DFT results

With r2SCAN meta-GGA, we obtain for Pd4Pt3In (C2/m) a Fermi-level density of states g(EF) in the presence of SOC of 1.10 per eV per atom.

With r2SCAN meta-GGA, we obtain for LaTa4Ge2 (Cmmm) a formation energy from the elements of -0.37 eV per atom.

Calculations on Mn2CoPt9 (P4/mmm) with r2SCAN meta-GGA yield a DOS at the Fermi level of 0.77 per eV per atom.

With r2SCAN meta-GGA, we obtain for Ca2RhPd3Sn4 (P-4m2) a calculated energy gap including spin-orbit interaction of 0.00 eV.

Calculations on K2SrAsS4 (P1) with r2SCAN+rVV10 yield a volume of 28.1 Å³ per atom.

Calculations on MgWRh6 (P4/mmm) with r2SCAN meta-GGA yield a Fermi-level density of states g(EF) in the presence of SOC of 0.82 per eV per atom and an E_coh (SOC) of 5.40 eV per atom.

With r2SCAN+rVV10, we obtain for ZnSnBiSb (R3m) an absolute value of the nuclear quadrupole coupling constant of antimony of 207 MHz and a highest Sb NQR frequency of 62.0 MHz.

With r2SCAN meta-GGA, we obtain for Zr3NbRu4 (Pmmm) a 450 nm reflectance of 53 %, a 550 nm reflectance of 53 %, a 633 nm reflectance of 54 % and a 650 nm reflectance of 54 %.

Calculations on Hf2AlGe (P2_1/m) with r2SCAN meta-GGA yield an elastic modulus c44 of 135 GPa, an elastic modulus c55 of 62.3 GPa, an elastic modulus c66 of 67.2 GPa, an elastic modulus c15 of -16.2 GPa, an elastic modulus c25 of 11.7 GPa and an elastic modulus c35 of -14.7 GPa.

Calculations on SrSc2Pd3 (P4/mmm) with r2SCAN meta-GGA yield an EFG tensor eigenvalue Vzz for Sr of -8.77 ×10²¹ V/m², an asymmetry parameter η of the Sr EFG tensor of 0.00, an absolute value of the nuclear quadrupole coupling constant of strontium of 64.7 MHz, a highest Sr NQR frequency of 10.8 MHz, an EFG tensor eigenvalue Vzz for Sc of 1.19 ×10²¹ V/m² and an asymmetry parameter η of the Sc EFG tensor of 0.00.

With HSE06 hybrid DFT, we obtain for K2PtTeS (Imm2) a calculated Eg (direct) of 2.57 eV, a calculated energy gap including spin-orbit interaction of 1.84 eV and a calculated Eg^dir (with SOC) of 2.33 eV.

Calculations on HfZrFeCo (F-43m) with r2SCAN meta-GGA yield a DOS at the Fermi level of 0.45 per eV per atom.

Calculations on Sr2InIrO6 (P21/c) with r2SCAN meta-GGA yield a shear modulus G of 62.5 GPa, an elastic modulus of 166 GPa, a Poisson's ratio of 0.33, a mass density of 7.31 g/cc, a B of 158 GPa and a Ranganathan–Ostoja-Starzewski anisotropy index of 0.13.

With r2SCAN meta-GGA, we obtain for Sr2LaRuO6 (P2_1/c) a bulk modulus K of 134 GPa.

With r2SCAN meta-GGA, we obtain for CaLaCuZn (F-43m) an absorptive part of the interband relative permittivity at 0.5 eV of 64, an absorptive part of the interband relative permittivity at 0.75 eV of 31, an absorptive part of the interband relative permittivity at 1 eV of 22, an absorptive part of the interband relative permittivity at 1.25 eV of 16, an absorptive part of the interband relative permittivity at 1.5 eV of 14 and an absorptive part of the interband relative permittivity at 2 eV of 12.

With r2SCAN meta-GGA, we obtain for LuPdAl (P-62m) a lightness in the CIE L*a*b* color space of 75, a CIELAB red-green coordinate a* of 2, a CIELAB b* (+ yellow, − blue) of 2 and a C*ab of 2.

Calculations on Ba2Pt6GaSn (C2/m) with r2SCAN meta-GGA yield a 5p-projected electron count per Ba site in the occupied bands of 6.0, an occupied Ba 5p band center relative to the Fermi level of -13.19 eV, a 5d-projected electron count per Pt site in the occupied bands of 9.2, an occupied Pt 5d band center relative to the Fermi level of -2.89 eV, a 4s-projected electron count per Ga site in the occupied bands of 1.3 and an occupied Ga 4s band center relative to the Fermi level of -6.98 eV.

With HSE06 hybrid DFT, we obtain for K2PbVCl6 (P-1) a magnitude of the largest V magnetic moment within atomic spheres of 2.50 Bohr magnetons.

Calculations on K3Na2SnBi3 (Ibca) with r2SCAN+rVV10 yield an average QTAIM atomic volume of K of 25.6 Å^3, an average QTAIM atomic volume of Na of 10.8 Å^3, an average QTAIM atomic volume of Sn of 33.1 Å^3 and an average QTAIM atomic volume of Bi of 63.6 Å^3.

Calculations on Ba3Zn9Al2 (Immm) with r2SCAN meta-GGA yield a bare conduction-electron plasma energy Ep of 3.18 eV, a minimum unscreened plasma energy over polarizations of 2.56 eV, an energy of the lowest plasmon mode of 10.53 eV, a plasmonic quality factor −ε1/ε2 at 633 nm of 0.32, a solar absorptance at zero transmittance of 36 % and a fraction of daylight transmitted by a 10-nm-thick film of 23 %.

With r2SCAN meta-GGA, we obtain for Pb(N3)Cl (P2_1/m) a 3p-projected electron count per Cl site in the occupied bands of 5.5 and a DOS-weighted average of E − E_VBM over occupied Cl 3p states of -2.14 eV.

With r2SCAN meta-GGA, we obtain for ScAu2Sn (Cmcm) a Fermi-level density of states g(EF) in the presence of SOC of 0.27 per eV per atom.

With r2SCAN meta-GGA, we obtain for TiCuZnSn (Pmmm) a bulk modulus K of 117 GPa.

With r2SCAN+rVV10, we obtain for KAgLa2Br8 (P2/m) an average partial charge on potassium by Bader partitioning of 0.84 e, an average partial charge on silver by Bader partitioning of 0.57 e, an average partial charge on lanthanum by Bader partitioning of 2.02 e and an average partial charge on bromine by Bader partitioning of -0.68 e.

Calculations on Sr4GaTaO8 (Cmmm) with GW (G₀W₀@r2SCAN) yield a calculated Eg (direct) of 6.17 eV, a quasi-particle pole strength at the valence band top of 0.76, a quasiparticle residue at the bottom of the conduction band of 0.82, a calculated energy gap including spin-orbit interaction of 5.93 eV and a calculated Eg^dir (with SOC) of 6.14 eV.

Calculations on MoCr2PtN (P4/mmm) with r2SCAN meta-GGA yield an average partial charge on molybdenum by Bader partitioning of 1.09 e, an average partial charge on chromium by Bader partitioning of 1.06 e, an average partial charge on platinum by Bader partitioning of -1.53 e and an average partial charge on nitrogen by Bader partitioning of -1.69 e.

Calculations on Sr2PdAuSb2 (P-6m2) with r2SCAN+rVV10 yield a Fermi-level density of states g(EF) in the presence of SOC of 0.23 per eV per atom.

With r2SCAN+rVV10, we obtain for C7H9Cl2GaN (C2/m) a formation energy from the elements of -0.29 eV per atom.

With r2SCAN+rVV10 shifted to the HSE06 gap, we obtain for Ca4BiSbO (I4mm) a calculated optical absorption onset relative to Eg of 0.30 eV, a photon energy hν at the 10 per micron onset of direct absorption of 2.28 eV, an α at 589 nm (direct transitions only) of 5.3 per μm and an ideal solar cell efficiency for a 0.5 μm thick absorber with direct absorption only of 21.4 %.

Calculations on YbPdAl2 (Cmcm) with r2SCAN meta-GGA yield an elastic modulus c11 of 155 GPa, an elastic modulus c12 of 66.2 GPa, an elastic modulus c13 of 78.1 GPa, an elastic modulus c22 of 94.4 GPa, an elastic modulus c23 of 39.0 GPa and an elastic modulus c33 of 123 GPa.

Calculations on NaCaMnBr6 (P312) with r2SCAN+U+rVV10 yield an average partial charge on sodium by Bader partitioning of 0.88 e, an average partial charge on calcium by Bader partitioning of 1.55 e, an average partial charge on manganese by Bader partitioning of 1.43 e and an average partial charge on bromine by Bader partitioning of -0.64 e.

With r2SCAN meta-GGA, we obtain for CaAuGa3 (Cmcm) a Fermi-level density of states g(EF) in the presence of SOC of 0.31 per eV per atom.